HSE gives a complex of Al incorporated on the Hf sublattice and Sc incorporated on the Hf sublattice in monoclinic ordered Hf₀.₅Zr₀.₅O₂ in Pc (compositionally ordered alloy) an association energy (Fermi energy at mid-gap, isolated defects minus complex) of -0.08 eV and an association energy (Fermi energy at the conduction band edge, isolated defects minus complex) of -0.08 eV. PBE0 predicts that La on Hf's site next to Mg on Hf's site in monoclinic HfO2 in P21/c (remark: the host may rearrange around La_Hf–Mg_Hf(0)) has an association energy ((La_Hf–Mg_Hf)× formed from La_Hf× + Mg_Hf×, isolated defects minus complex) of 1.12 eV. r2SCAN+U gives Ca2CoReO6 in P21/c a cell volume per atom of 12 Å3/atom. r2SCAN+rVV10 with HSE06 band edges predicts that Se incorporated on the S sublattice in 1T-PtS₂ in P3̄m1 (growth conditions giving the lowest defect formation energy) has a formation energy for E_F in the middle of the band gap of 0.02 eV. r2SCAN+rVV10 gives rhombohedral MgWO₃(TeO₃) in R3 a minimum tungsten–oxygen bond distance d_min of 1.77 Å, a minimum tellurium–oxygen bond distance d_min of 1.92 Å and a minimum magnesium–oxygen bond distance d_min of 2.04 Å. RPA+ on r2SCAN's orbitals gives P hopping between interstitial positions in BAs (zinc-blende, 1- charge state) (remark: r2SCAN's gap at that k-point is only 0.23 eV in one structure, and the RPA is unsure at small gaps; r2SCAN's own value at that k-point differs by 0.38 eV from that with the cell's usual sampling, so the defect's levels disperse or its state differs; this method missed its lab check) a migration energy E_m for 3D transport of 1.61 eV. r2SCAN+rVV10 with HSE06 band edges gives P incorporated on the S sublattice in hexagonal GaS a ZPL position for electron capture by a center of charge 0 of 1.77 eV, a Franck–Condon relaxation energy on electron trapping by the 0 charge state of 0.29 eV, a mean energy of the phonons coupled to electron capture by a center of charge 0 of 25 meV, a lower-bound estimate of the Huang–Rhys parameter S for electron trapping in charge state 0 of 11.2, a configuration-coordinate crossing-point barrier for electron capture by the 0 charge state of 1.93 eV and a peak photon energy emitted if electron capture by the 0 charge state is radiative of 1.48 eV. HSE gives monoclinic CH₅ClNO₃PZn in P2₁/c a computed band gap of the monolayer of 6.53 eV. HSE gives N hopping between interstitial positions in GeO₂ (α-quartz, 1- charge state) (remark: this method missed its lab check) a migration energy E_m for 3D transport of 1.87 eV. r²SCAN gives the (0001) hexagonal PbNb₃S₆ surface in P6₃/mcm (half a plane of Pb termination above 3 S) a specific surface energy of 0.3 J m-2. r²SCAN predicts that the (101̄1) rhombohedral Sr₇Ru₆O₂₁ surface in R3 (O termination above O (out of SrO₂), RuO, SrO (out of SrO₂) and RuO) has a work function φ of 4.5 eV. r2SCAN+rVV10 gives the (110) B1 LaP surface (LaP termination above LaP) a mean of the two principal surface stresses (tension positive) of 1.0 N/m.